[HSE06 (partly with r²SCAN force constants) + T-matrix and Boltzmann transport] β-Ga2O3 [C2/m], interstitial N, neutral, 1 unpaired electron, 1e20 defects/cm³, averaged over directions (remark: the same calculation in r2SCAN missed its lab check; leaves out scattering by the defect's spin or reorientation; probably a little high, from the phonon mesh): reduction of the lattice thermal conductivity at 300 K = 10 %, added thermal resistivity at 300 K = 7.1 m K/kW